Simulation summary

WPt3 (space group P4/mmm), on the lattice of WNi3; DFT-LDA; near-Fermi-level density of states (DOS, window half-width ≈ 0.2 eV) 0.546 states/eV per atom; average Fermi velocity 6.500 10⁵ m/s
RhAlCu2 (space group Pmm2), -3% biaxial strain in the (001) plane; LAK; near-Fermi-level density of states (DOS, window half-width ≈ 0.2 eV) 0.372 states/eV per atom
Fr2CuCl5 (space group P4/mmm), -0.75% biaxial strain in the (001) plane; r²SCAN; near-Fermi-level density of states (DOS, window half-width ≈ 0.2 eV) 0.350 states/eV per atom; DOS spin polarization near EF 60.26 %; energy difference ΔE with respect to the unstrained lattice 0.437 meV per atom; half-trace of the in-plane stress tensor (compression negative) -0.120 GPa
Ag2Pd2SbAs (space group P4mm); r²SCAN; near-Fermi-level density of states (DOS, window half-width ≈ 0.2 eV) 0.368 states/eV per atom
Hf₃Ni (space group #63); BLYP; near-Fermi-level density of states (DOS, window half-width ≈ 0.2 eV) 1.161 states/eV per atom
Ta2MoSe4Te2 (space group P3m1), +4.5% biaxial strain in the (0001) plane, other dimensions held; HSE; near-Fermi-level density of states (DOS, window half-width ≈ 0.2 eV) 0.594 states/eV per atom
AgAl₂Cu₂Rh₃ (space group #47), uniaxially strained by +1.6% along [010], zero transverse strain; AM05; near-Fermi-level density of states (DOS, window half-width ≈ 0.2 eV) 0.378 states/eV per atom
VAu3 (space group Pm-3m); vdW-DF-C09; near-Fermi-level density of states (DOS, window half-width ≈ 0.2 eV) 0.858 states/eV per atom; average Fermi velocity 3.079 10⁵ m/s; DOS spin polarization near EF 45.27 %; C11 174.0 GPa; C12 151.8 GPa; C44 58.19 GPa